{"compound": "Mg₃GaSn₄", "space_group": "Pmmm", "method": "r2SCAN", "E_form [eV/atom]": 0.0}